Computed values

Q: What does PBE give for Ta4MoS8 (space group P-3m1, No. 164) (remark: doubtful: it includes the strain energy of another functional's geometry)?
A: The formation energy is -0.98 eV/atom.

Q: What does PBEsol give for As3Ga2AlN6 (space group Cm)?
A: The hole mass (harmonic mean over directions) is 1.103 m_e.